Calculations on a nanosheet of GeBiSbTe3Se with DFT (PBE) (remark: doubtful: the cell and its end members may not have kept one structure) yield a mixing enthalpy ΔH$_{mix}$ with respect to GeBiSbTe$_4$ and GeBiSbSe$_4$ in the same 2D structure of 3.601 meV atom⁻¹.
With DFT (PBEsol), we obtain for N substituting for O (next to 2 Sc) in ScPb2NbO6 (space group Amm2) (8.33% N) a unit cell dimension a of 8.044 Å, a b-axis length of 5.821 Å, a c-axis lattice parameter of 5.905 Å, a ⟨d⟩ from the doped site to its 2 NNs of 2.208 Å and a lattice volume change on a per-atom basis of 0.734 %.